Simulation summary

Pb$_{3}$HgSTe$_{3}$ (R3m, rhombohedral) by DFT (r2SCAN) → cell volume per atom 31 A^3/atom
ordered Ta$_{1.5}$Nb$_{0.5}$W (Cmm2, orthorhombic) by DFT (PBEsol) → cell volume per atom 17 A^3/atom
Ga3AlAs2Sb2 (P3m1) by DFT (r2SCAN) → cell volume per atom 26 A^3/atom
SrCu$_{4}$P$_{2}$ (R$\bar{3}$m, rhombohedral) by DFT (PBEsol) → cell volume per atom 15 A^3/atom
SrSnP (P21/m) by DFT (PBEsol) → cell volume per atom 27 A^3/atom
Cs$_{2}$Au$_{2}$ZrS$_{3}$Se (P1, triclinic) by optB88-vdW → cell volume per atom 29 A^3/atom
TiPtAuCu (I$\bar{4}$m2, tetragonal) by AM05 → cell volume per atom 14 A^3/atom
RbLi2AsBr6 (R-3) by DFT (PBEsol) → cell volume per atom 31 A^3/atom